Simulation summary

r2SCAN gives rubidium sodium vanadium oxide (RbNa2VO4) (I-42m, #121) a m_e* (∥ ab) of 2.5 mₑ and an electron effective mass along c of 2.6 mₑ.

r2SCAN+rVV10 predicts that borcarite (Ca4Mg[B4O6(OH)6](CO3)2) has an electron effective mass along [010] of 1.3 mₑ, an electron effective mass along a direction 2° from [001] of 1.3 mₑ and a m_e* (2° from a*) of 8.3 mₑ.

r2SCAN gives K2TiB2O6 (R-3m, #166) a m_e* (∥ ab) of 1.4 mₑ and an electron effective mass along c of 3.9 mₑ.

r2SCAN gives Ca2MgAsP (Cmc21) a m_e* along a of 0.18 mₑ, an electron effective mass along c of 0.93 mₑ and an electron effective mass along [010] of 1.0 mₑ.

r2SCAN predicts that BaMgBe2B2O6F2 (P-3c1, #165) has a m_e* (∥ ab) of 0.56 mₑ and an electron effective mass along c of 0.52 mₑ.

r2SCAN gives silver gold fluoride (Ag5AuF6) (C2/m, #12) an electron effective mass at 16° from the a axis of 0.73 mₑ, an electron effective mass along [010] of 1.2 mₑ and a m_e* (16° from c*) of 2.3 mₑ.

r2SCAN gives silver gallium aluminum selenide (Ag3Ga2AlSe6) (I-4, #82) a m_e* (∥ ab) of 0.14 mₑ and an electron effective mass along c of 0.13 mₑ.

r2SCAN gives Hf2Ce2O5S2 (I4/mmm, #139) a m_e* (∥ ab) of 0.59 mₑ.